When C1 Ge1 Nb1 Ti1 (P-3m1) is calculated with r2SCAN+rVV10, the calculated bandgap is 0.00 eV.